First-principles data

Cr4Ir3Rh in I4/mmm, No. 139; HSE06 (remark: doubtful: the cell and its end members may not have kept one structure); formation energy referenced to the P4/mmm phases of CrRh and CrIr -6.806 meV/atom